Calculations on Zn-doped InSb (F-43m, 4.5×10²⁰ cm⁻³, 3.12% of In sites substituted) (periodic array of neutral dopants, at the undoped r2SCAN+rVV10 lattice, no spin-orbit coupling) with LAK on r²SCAN geometries (remark: not checked against measurements) yield a Fermi level below the valence band edge of 0.195 eV and a Fermi level below the conduction band edge of 0.537 eV.
Calculations on wurtzite GaN alloyed with Be and Ti at 16.7% and 16.7% of the cation sites, respectively (stress-free, one quasi-random Ga32Be8Ti8N48 cell) with HSE06 on r²SCAN+rVV10 geometries (remark: this method missed its lab check) yield a calculated band gap (counting any defect levels) of 2.82 eV.
With PBEsol ΔSCF on r²SCAN+rVV10 geometries, we obtain for an Al atom (in AlCl2; bonded to 2 Cl, and to 3 Cu of the surface) of the adsorbed product of the step AlCl3 → AlCl2* + Cl* on clean Cu(111) surface (coverage 1.14 per nm²) (remark: not checked against measurements; the product may have lower forms) a core-level Al 2p3/2 binding-energy shift (relative to Al bonded to 3 Cl in gaseous AlCl3, after adding the adsorbate-free surface's work function) of -3.96 eV.
Calculations on the As_N–Zn_Ga complex in wurtzite gallium nitride (space group P63mc) (charge 0, spin 1/2, about Cs symmetry, nucleus: N with 3 Ga at 1.92 to 1.93 Å and 1 Zn at 1.96 Å, 3.25 Å from the atom with the most spin, mean of 2 alike) with r²SCAN on HSE06 geometries yield a quadrupole coupling eQVzz/h of ¹⁴N of -0.68 MHz and a net spin on the atom (in its Voronoi cell) of 0.075 electrons.
Calculations on the reaction Hf* + 4 F* + 3 HCOOH(g) → Hf vacancy + HfF(HCOO)3(g) + 3 HF(g) at a top Hf atom (originally bonded to 6 F; already out on the surface, 6.3 Å from its lattice site) on surface-fluorinated monoclinic HfO2(-111) (F coverage: 18.3 atoms/nm²) (in a rebuilt form of the surface, 1.31 nm² cell) with RPBE//r²SCAN+rVV10 (remark: r2SCAN+rVV10 missed its lab check on which materials etch; the surface has many rebuilt forms, and lower ones may exist; the surface is metastable, as it has a lower form) yield an overall reaction energy per atom removed of 2.09 eV.
Calculations on Mn_i in B20 ruthenium monosilicide with DFT-HSE06 (remark: an unsure finite-size correction; a lower state may be missing; a charge may not be stable; this method missed its lab check on levels) yield a zero phonon line (electron capture at charge +1) of 0.43 eV, a relaxation energy (electron capture at charge +1) of 0.07 eV, an emission peak if radiative (electron capture at charge +1) of 0.35 eV and an emission width at 300 K (electron capture at charge +1) of 0.14 eV.
Calculations on an unsupported ZnO(100) film (NaCl structure, Fm-3m, 8 cation layers) (2×2 cell, with 2 HF taken up on each face per 36 Å² cell) with one-shot HSE06 on r²SCAN+rVV10 orbitals and geometries (remark: this method missed its lab check; sensitive to the arrangement of H; the k-mesh can miss a band edge) yield an ionisation energy (from the bulk band edge, mean of both faces) of 5.31 eV.
Calculations on migration of the Br interstitial in CuAu-type InGaAs2 (an ordered alloy, path: the lowest for long-range travel within one plane, charge +1) with DFT-PBEsol (remark: a rival form or path lies close; not checked against measurements) yield a lowest principal value of the saddle's elastic dipole less the ground state's orientation average (positive if it expands the crystal) of -5.6 eV, a middle principal value of the saddle's elastic dipole less the ground state's orientation average (positive if it expands the crystal) of -2.1 eV and a highest principal value of the saddle's elastic dipole less the ground state's orientation average (positive if it expands the crystal) of 9.6 eV.
Calculations on Cl diffusion along the coincidence interface of Cu(111) with two sheets of graphene (matched at 12:13 surface cells, rotated by 16.1°, graphene strained by -1.5% and -1.5%) with r²SCAN+rVV10 (remark: the same calculation in r2SCAN missed its lab check; an idealized interface) yield a segregation energy from its most stable site in bulk Cu (negative if bound) of -2.37 eV.
With LDA on r²SCAN+rVV10 geometries, we obtain for a Pca2_1 ZrO2 (011) slab in vacuum (8 cation layers) (polar axis c, bare) (remark: not checked against measurements; it may have no barrier to the lower form; only metastable) a vacuum level at the polarization's positive face minus that at its negative face of -1.57 eV.
With r²SCAN+rVV10, we obtain for zinc-blende Al0.67Sc0.33N co-doped with 4.17% Zn on the cation sublattice and 4.17% O on the anion sublattice (stress-free, one quasi-random Al30Sc16Zn2N46O2 cell) an effective coordination number of N of 3.8, a mean bond length of N of 1.950 Å, an effective coordination number of O of 3.3 and a mean bond length of O of 1.973 Å.
Calculations on an extra Ni atom in amorphous Si2N2O (Fermi level at mid-gap) with DFT-r2SCAN (remark: not checked against measurements; a learned potential made the glass) yield a most stable charge state of 0.00 e.
With DFT (LDA), we obtain for layered hexagonal phase of AlN containing zinc at 16.7% and titanium at 16.7% of the cation sites, constrained to stay flat (clamped to the wurtzite phase's (0001) plane at +1% biaxial strain, one quasi-random Al32Zn8Ti8N48 cell) (remark: not checked against measurements) an energy relative to the wurtzite film of 228.2 meV per formula unit.
Calculations on the P_Si–V_N complex in β-silicon nitride (space group P63/m) (on the N site with 3 Si neighbours at a mean 1.74 Å, net spin 0 μB at charge +2 and 1 μB at charge +1) with DD-r²SCAN (remark: one charge is never the lowest (negative U); one vibration describes it poorly; such barriers missed their lab check, and real ones can be far lower) yield a Marcus capture barrier (electron capture at charge +2) of 1.47 eV, a classical capture barrier from the configuration-coordinate curves (hole capture at charge +1) of 0.12 eV and a Marcus capture barrier (hole capture at charge +1) of 0.17 eV.
With rev-vdW-DF2, we obtain for Nb in place of one Rh atom 2.3 Å below the Al/Rh-terminated RhAl(110) surface a height of Nb above the clean surface's top atoms of -1.80 Å, a displacement of Nb from the lattice site of 0.46 Å, a distance from Nb to the nearest Rh of 2.53 Å, a distance from Nb to the nearest Al of 2.73 Å, a Bader charge of Nb of 0.57 e and a largest displacement of a host atom of 0.47 Å.
With HISS, we obtain for N on O's site in amorphous Ga-Zn oxide (Ga:Zn = 2:1) (mean over sites) (remark: a learned potential made the glass; not checked against measurements, and a related check on crystals missed) a transition level below conduction band (+1/-1) of 1.88 eV and a transition level above valence band (+1/-1) of 2.15 eV.
With DFT-HSE06, we obtain for C on O's site with added H near the interface of amorphous Al2O3 on amorphous InGaZnO4 (0.1 Å into the amorphous InGaZnO4 from interface 2) (remark: one site in one model; its depth differs with its charge) a net spin moment (charge state 0) of 1 μB and a largest Hirshfeld spin of one atom, on C (charge state 0) of 0.57 μB.
Calculations on the Mg_B–Si_B complex in zinc-blende boron nitride (charge +1, spin 1/2, about Cs symmetry, nucleus: Mg with 4 N at 1.82 to 1.85 Å, part of the defect, 1.84 Å from the atom with the most spin) with r²SCAN on HSE06 geometries (remark: the isotropic part lacks core polarization) yield an isotropic ²⁵Mg hyperfine coupling a of 3.73 MHz and an axial ²⁵Mg hyperfine coupling b (A∥ = a + 2b) of -3.20 MHz.
With harmonic transition-state theory on optB88-vdW//rev-vdW-DF2, we obtain for the reaction Al(EtCp)* → Al* + (EtCp)* on Al-terminated Ni2Al3(10-11) (remark: the same calculation in rev-vdW-DF2 missed its lab check on barriers; DFT didn't follow the whole path) a log10 of the forward rate constant in s⁻¹ (200 °C) of 6.5, a log10 of the forward rate constant in s⁻¹ (300 °C) of 7.3, a log10 of the forward rate constant in s⁻¹ (400 °C) of 7.9, a log10 of the backward rate constant in s⁻¹ (300 °C, per site at unit coverages) of 1.4 and a log10 of the reaction probability per collision from the gas (300 °C) of 0.0.
Calculations on the band of the O-H stretch of weakly hydrogen-bonded OH bonded to Si (the lower in wavenumber of 2 such; one mode per cell) at the reacting site before the step O-H* + Hf(MeCp)2Me(OMe) → O-Hf(MeCp)2Me* + MeOH on α-cristobalite SiO2(101) surface with 4.9 single silanol groups per nm² (1.6 nm² cell) with r²SCAN+rVV10 yield a mean length of the stretching bonds of 0.968 Å, a Cartesian force constant between the bond's two atoms (along the bond) of 47.1 eV/Å² and a hydrogen-bond length from H to O of 2.29 Å.
With DFT-r2SCAN, we obtain for a Ga-site vacancy close to the Al2O3/In0.5Ga0.5As(110) interface (9.1 Å into the In0.5Ga0.5As from interface 2, the lower (110) face of In0.5Ga0.5As against Al2O3, at a site bonded to 4 As) (remark: one site in one model; one charge is only metastable; the defect moves or rebonds away from this site; the same calculation in HSE06 missed its lab check) a transition level above valence band of In0.5Ga0.5As (+3/+2) of -0.18 eV, a transition level above valence band of In0.5Ga0.5As (+3/+1) of -0.41 eV, a transition level above valence band of In0.5Ga0.5As (+2/+1) of -0.65 eV, a transition level above valence band of In0.5Ga0.5As (+1/0) of 0.56 eV, a transition level above valence band of In0.5Ga0.5As (+1/-3) of 0.29 eV and a transition level above valence band of In0.5Ga0.5As (0/-1) of 0.22 eV.
With rev-vdW-DF2, we obtain for an ordered monolayer of the phosphonic acid C11H25O4P (R-PO(OH)2 → RPO3H* + ½ H2, R = 11-hydroxyundecyl) on bare RuAl(110) (3.19 molecules per nm², 2 per cell) (remark: r2SCAN+rVV10's magnetism here may be an artefact) a number of gauche bonds in the tails of 0 per cell, a mean number of bonds to the surface of 2 per molecule, a mean bond length from the molecule's O to the surface's Al of 1.89 Å and a mean bond length from the molecule's O to the surface's Ru of 2.23 Å.
With DFT-r2SCAN, we obtain for an O atom (bonded to 1 In and 3 Zn; 3.84 Å from the defect) at an O vacancy (charge 0; the missing O was bonded to 1 In, 1 Ga and 2 Zn; nearest metals Ga at 1.4 Å, Zn at 1.6 Å, Zn at 1.7 Å, In at 2.7 Å and Zn at 3.3 Å) in a-InGaZnO (In:Ga:Zn = 5:1:6) (remark: such values missed their lab check; a learned potential made the glass) a quadrupole coupling C_Q of ¹⁷O of 1.99 MHz and a field-gradient asymmetry η of 0.87.
Calculations on *CH3CH(CH3)OH → *CH3C(CH3)OH + *H on C6H6*-precovered Mo(110), 1.7 C6H6* nm⁻² (1.75 nm² cell) with optB88-vdW//rev-vdW-DF2 (remark: the same calculation in rev-vdW-DF2 missed its lab check on clean surfaces' barriers) yield an activation barrier from the adsorbed reactant of 0.99 eV.
Calculations on an O atom (bonded to 1 Ga and 2 Zn; 3.81 Å from the defect) at an O vacancy (charge +2; the missing O was bonded to 1 Ga and 2 Zn; nearest metals Zn at 1.8 Å, Ga at 1.9 Å, Zn at 2.2 Å, Ga at 3.1 Å and Zn at 3.4 Å) in gallium zinc oxide (amorphous, 1 Ga per 2 Zn) with LAK on r²SCAN geometries (remark: such values missed their lab check; a learned potential made the glass; includes a lasting rearrangement of the glass) yield a quadrupole coupling C_Q of ¹⁷O of 4.43 MHz.
Calculations on an extra Sn atom in amorphous Ta3N5 (mean over cells' lowest sites) with PBEsol on r²SCAN geometries (remark: not checked against measurements; a learned potential made the glass) yield a transition level above valence band (+4/+2) of 0.88 eV.
With RPBE on r²SCAN geometries, we obtain for one impact of a neutral 50 eV Kr atom on bare m-HfO2(-111) surface (incident along the normal, on a line that passes 0.80 Å from O 1.2 Å below the top and 1.59 Å from Hf 1.2 Å below the top, slab at 0 K) (remark: not checked against measurements; one trajectory, not a mean) a lasting energy change (of the relaxed slab and whatever left it, at rest, over the untouched slab and the free projectile) of 5.48 eV.
Calculations on a C atom (bonded to O and 2 C) of intact adsorbed hexafluoroacetylacetone (enol) on bare MgO(100) (coverage 0.71 per nm²) with PBEsol ΔSCF on r²SCAN+rVV10 geometries (remark: not checked against measurements; at best metastable, as a reacted form is lower; a bond of the surface opens; less sure, as electrons probably drifted into a level that the hole pulls down) yield a core-level C 1s binding-energy shift (relative to C bonded to O and 2 C in gaseous Hhfac, 1.31, 1.36 and 1.52 Å from its heavy neighbours) of -3.03 eV.
With r²SCAN+rVV10//rev-vdW-DF2, we obtain for the reaction RhCp(CO)2* → Rh(CO)2* + (Cp)* on Rh(211) precovered with 7.9 NH per nm² (1.78 nm² cell) (remark: the same calculation in rev-vdW-DF2 missed its lab check on clean surfaces' barriers; the slab's lower magnetic state isn't used) an energy of the transition state relative to the gas-phase reactant of -2.50 eV.
Calculations on a Ga atom (bonded to 5 O; 2.95 Å from the defect) at interstitial H (charge -1; as H on metal; nearest metals Zn at 1.6 Å, In at 1.9 Å, Zn at 2.4 Å, Zn at 2.5 Å and Ga at 2.9 Å) in amorphous In-Ga-Zn oxide (In:Ga:Zn = 2:1:3) with HSE06 on r²SCAN geometries (remark: such values missed their lab check; a learned potential made the glass; usually not the lowest form at this charge) yield a quadrupole coupling C_Q of ⁷¹Ga of 17.9 MHz.
With DD-r²SCAN, we obtain for the Al_Ga–Li_Zn complex in IGZO (space group P2/m) (with its cations ordered, net spin 1 μB at charge 0 and 0 μB at charge -1) (remark: the pair isn't bound at some charges; such barriers missed their lab check, and real ones can be far lower) a classical capture barrier from the configuration-coordinate curves (electron capture at charge 0) of 0.42 eV.
With LAK with a full core hole on r²SCAN geometries, we obtain for an O atom (neighbours Ga at 1.86 Å (which has 4 O), Ga at 1.86 Å (4 O), Ga at 1.95 Å (5 O)) in gallium zinc oxide (amorphous, 5 Ga per 1 Zn) (defect-free, quenched sample 4, rearranged to a lower form, 1 eV broadening, energy scale calibrated to ZnO's measured peak) (remark: such values missed their lab check; a learned potential made the glass) an onset of the O K-edge absorption (where the cross-section reaches 0.25 Mb) of 532.72 eV, a centroid of the O K-edge absorption (over 528 to 548 eV) of 538.83 eV, a peak energy of the O K-edge absorption (1st of 5 peaks) of 534.1 eV, a peak energy of the O K-edge absorption (2nd of 5 peaks) of 537.2 eV, a peak energy of the O K-edge absorption (3rd of 5 peaks) of 538.7 eV and a peak energy of the O K-edge absorption (4th of 5 peaks) of 543.6 eV.